{"compound": "WO₂", "space_group": "Pbcn, orthorhombic", "method": "r2SCAN", "net spin moment [μ_B/atom]": 0.0}
{"compound": "α-MoO3", "space_group": "Pnma", "method": "r2SCAN+rVV10", "ρ_calc [g cm⁻³]": 4.83, "cohesive energy Ec [eV atom⁻¹]": 5.71, "lab value": "density 4.7 g/cm³ (298 K), cohesive energy 2136 kJ/mol (orthorhombic, atomization energy at 0 K)"}